First-principles data

We ran HSE06 on r2SCAN geometries on a Ga atom (bonded to 4 O; 2.59 Å from the defect) at interstitial H (charge +1; as a hydroxyl; nearest metals Ga at 2.3 Å, In at 2.6 Å, Ga at 2.6 Å, Zn at 2.7 Å and Ga at 2.9 Å) in InGaZnO4 in the amorphous phase (remark: such values missed their lab check; a learned potential made the glass) and found that its quadrupole coupling C_Q of ⁷¹Ga is 21.0 MHz.